## trigonal HgBiP [P3m1]
LDA (VWN) results
near-Fermi-level density of states (DOS, window half-width ≈ 0.2 eV): 0.318 states/eV per atom

## tetragonal Hf₂WAg [P4/mmm]
HISS results
near-Fermi-level density of states (DOS, window half-width ≈ 0.2 eV): 0.594 states/eV per atom
average electron speed at the Fermi level: 4.886 10⁵ m/s

## orthorhombic ReRh₂ [Immm]
r2SCAN+rVV10 results
E_f: -0.1 eV atom⁻¹

## hexagonal Mo₂Si₂C [P6₃/mmc]
PET-OMAD-S (machine-learned potential) results
mean atomic volume: 13 Å^3/atom